Calculated properties

Compound  System  Method  Remark  Result
protonolysis reaction IrCl3 + HN(CH3)2 → Ir(N(CH3)2)Cl2 + HCl in the gas phase  -  PW6B95-D3(BJ)//ωB97X-D3(BJ)  the same calculation in ωB97M-V missed its lab check on transition metals' reaction enthalpies; strong spin-orbit coupling is left out  H(products) − H(reactants) at 298 K -61.9 kJ/mol
AlN(0001), with three F for every four top Al atoms  surface Al atom (bonded to 3 N, and to Cl of the adsorbate; 1.7 Å below the adsorbate-free surface's top heavy atom; one of 2 alike) beside intact adsorbed TiCl4, coverage 1.00 per nm²  r2SCAN+rVV10  the slab has an unscreened polarization field; a bond of the surface opens  Al-N bond distance 1.88 Å; interatomic distance of the Al-Cl bond (substrate to adsorbate) 2.31 Å